{"formula": "NaGdI4 (sodium gadolinium iodide)", "sg": "P2/m", "xc": "PBEsol, at the ground state's structure", "predicted Ce³⁺ 5d level position below the host CBM [eV]": 0.75}
{"formula": "LiBaMgAlGeN4", "sg": "I-4", "case": "site: Ba1", "xc": "r2SCAN+U, at the ground state's structure", "predicted Ce³⁺ 5d level position below the host CBM [eV]": 0.82}
{"formula": "NaYBr4", "sg": "P2/c", "xc": "r2SCAN+U, at the ground state's structure", "predicted Ce³⁺ 5d level position below the host CBM [eV]": 1.02}
{"formula": "NaYSiO4", "sg": "Pnma", "xc": "PBEsol, at the ground state's structure", "predicted Ce³⁺ 5d level position below the host CBM [eV]": 0.10}